DFT results

Task: estimate the HSE06 result for BiInS2 (P-1, No. 2).
Answer: theoretical band-gap energy 1.22 eV

Task: estimate the G0W0 with spin-orbit coupling result for SrAu2O4 (I41/a, No. 88).
Answer: theoretical band-gap energy 3.21 eV

Q: What does DD-r2SCANH with spin-orbit coupling give for InNbO4 (P2/c, No. 13)?
A: The theoretical band-gap energy is 5.55 eV.

Task: estimate the G0W0 with spin-orbit coupling result for HgCdSeS (R3m, No. 160).
Answer: theoretical band-gap energy 0.53 eV

Task: estimate the HSE06 result for NaCSO3F3 (R-3).
Answer: theoretical band-gap energy 8.43 eV

Task: estimate the PBE0 result for Mg2CdSe3 (Cc, No. 9).
Answer: theoretical band-gap energy 3.47 eV

Q: What does DD-r2SCANH with spin-orbit coupling give for Ba4HfTi3O12 (I4mm, No. 107)?
A: The theoretical band-gap energy is 4.12 eV.

Task: estimate the HSE06 result for orthorhombic Y2W3O12 (Pbcn, No. 60).
Answer: theoretical band-gap energy 6.18 eV

Task: estimate the DD-r2SCANH with spin-orbit coupling result for wurtz-stannite Ag2HgGeS4 (Pmn21).
Answer: theoretical band-gap energy 1.44 eV

Task: estimate the HSE06 result for Sr5MgNb36O96 (C2, No. 5).
Answer: theoretical band-gap energy 3.40 eV

Q: What does HSE06 give for Zn2GaPN4 (I-4, No. 82)?
A: The theoretical band-gap energy is 3.86 eV.

Q: What does HSE06 give for thortveitite-type Y2Si2O7?
A: The theoretical band-gap energy is 6.59 eV.

Q: What does HSE06 give for NaLaTi2O6 (Pmn21)?
A: The theoretical band-gap energy is 3.72 eV.

Q: What does HSE06 give for HgP2 (P43212, No. 96)?
A: The theoretical band-gap energy is 1.82 eV.

Task: estimate the DD-r2SCANH with spin-orbit coupling result for Ba4PtO6 (R-3c, No. 167).
Answer: theoretical band-gap energy 4.13 eV

Task: estimate the PBEsol result for alpha-Ti2Se.
Answer: theoretical band-gap energy 0.00 eV

Q: What does DD-r2SCANH with spin-orbit coupling give for Mg5In2Se8 (P-3m1, No. 164)?
A: The theoretical band-gap energy is 2.05 eV.

Task: estimate the B3LYP result for Ca7Zn24GeO32 (P1) (no spin).
Answer: theoretical band-gap energy 2.00 eV

Q: What does r2SCAN give for thortveitite-type In2Ge2O7 (C2/m)?
A: The theoretical band-gap energy is 2.68 eV.
In the lab, it shows a band gap of 4.43 eV.

Task: estimate the evGW0 result for CdInAsS (R3m, No. 160).
Answer: theoretical band-gap energy 1.09 eV

Q: What does G0W0 with spin-orbit coupling give for Al2SeO6 (Pnnm, No. 58)?
A: The theoretical band-gap energy is 5.95 eV.

Q: What does G0W0 with spin-orbit coupling give for Ag2HgI2 (R-3m, No. 166)?
A: The theoretical band-gap energy is 2.35 eV.

Q: What does r2SCAN give for Ba8AgTa7O16N8 (P4mm, No. 99)?
A: The theoretical band-gap energy is 0.00 eV.

Q: What does r2SCANh give for Zn7Pt(O2)8 (R-3, No. 148)?
A: The theoretical band-gap energy is 2.62 eV.